Simulation summary

Calculations on In2Al2P3Sb [R3m, no. 160] with HSE06 hybrid DFT yield an a-axis lattice constant of 4.143 Å, a c lattice constant of 40.58 Å, a mass density of 4.114 g/cc, an average distance from each atom to its closest neighbor of 2.463 Å, a shortest P–neighbor distance in the first coordination shell of 2.360 Å and a longest P–neighbour distance in the first coordination sphere of 2.549 Å.